Simulation summary

Formula, Space group, System, Functional, Remark, Substitution energy [eV]
Ca4MgAu, F-43m, "copper-on-magnesium substitution, site fraction 1/4", BEEF-vdW, doubtful: it includes the strain energy of another functional's geometry, 0.41